Calculated properties

hydroxyl-terminated α-Al2O3(0001), 15.3 bridging OH per nm², reaction O-H* + Cu(hfac)2 → O-Cu(hfac)* + Hhfac (first ligand exchange), 1.37 nm² surface cell / RPBE//r2SCAN+rVV10 (remark: not checked against measurements) / adsorption energy before reaction (negative if bound) 0.69 eV / reaction energy (from the separated reactants to the separated products) 1.35 eV / reaction energy (from the separated reactants to the separated products, at the best site found) 1.22 eV / reaction energy (from the separated reactants to the adsorbed products, before desorption) 1.69 eV / desorption energy of the gaseous product -0.34 eV
HfO2(-111) (monoclinic, chlorinated surface, 9.2 Cl/nm²), ligand transfer Cl* + H(Me2amd) → Me2amd* + HCl (Me2amd = N,N'-dimethylacetamidinate), which hands Me2amd to a top Hf atom (originally bonded to 4 O and 3 Cl), 1.31 nm² surface cell / HSE06-D3(BJ)//r2SCAN+rVV10 (remark: not checked against measurements; includes the strain of a crowded layer) / adsorption energy before reaction (negative if bound) -0.56 eV / reaction energy (from the separated reactants to the separated products, in the surface's lowest form found) 0.99 eV